formula & symmetry & functional & result \\
\hline
V3S4Se2 & P3m1 & r2SCAN+D3(BJ) & atomic volume 18.3 Å³ per atom \\
TiZr3Nb2N6 & P-6m2, No. 187 & HSE06 & calculated bandgap energy 0.00 eV \\